Computed values

formula; space group; theory; remark; density of states N(E) averaged over approximately E_F ± 0.2 eV [states/eV per atom]
Ta2NbCrN4; P3m1, No. 156; AM05; doubtful; 0.534